DFT results

Within r²SCAN with spin–orbit coupling, electrons as charge carriers in Hg3MgSe4 (P-43m, cubic) (remark: The undoped crystal's own electrons and holes change the coefficient by 10 μV/K or more up to 10¹⁸ per cm³ at 600 K and up to 10¹⁹ at 900 K, and the second set's often at heavier doping and lower temperature too. Those values hang on the gap, and on giving electrons and holes the same relaxation time. r2SCAN usually makes a gap too narrow. HSE06 gives these bands a gap of 0.65 eV) is found to have a largest ratio of power factor to scattering time at 900 K with a thermopower of at least 100 μV/K in magnitude of 4.2 ×10¹⁰ W/(m K² s).